Computed values

monoclinic Bi1 Sc2 Se5 in C2/m | r2SCAN+rVV10 | atomic volume: 25.4 Å^3/atom